Simulation summary

Ti3Ir2Ge3 in P-62m, (10-10) surface, 18.3 Å film
functional: DFT-HSE06
remark: doubtful: it includes the strain energy of another functional's geometry
surface formation energy: 2.19 J/m²

Ca$_{2}$YAu$_{3}$(010) slab in Cmmm, no. 65, 22.8-Å-thick slab
functional: DFT (LDA)
remark: doubtful: it includes the strain energy of another functional's geometry
surface formation energy: 0.77 J/m²

rutile vanadium(IV) oxide(101) slab in P4$_{2}$/mnm, no. 136, 7.2-Å-thick slab
functional: DFT-HSE06
remark: doubtful: it includes the strain energy of another functional's geometry
surface formation energy: 0.89 J/m²

TiTa$_{2}$NbC$_{4}$(110) slab in P4/mmm, no. 123, 6.6-Å-thick slab
functional: r²SCAN+SOC
remark: doubtful: it includes the strain energy of another functional's geometry
surface formation energy: 1.60 J/m²